DFT results

## ZnCdSi2As4 (space group C2)
MS1 results
remark: doubtful: it includes the strain energy of another functional's geometry
ZnSiAs2–CdSiAs2 mixing energy (I-42d endmembers as reference): 10.83 meV atom⁻¹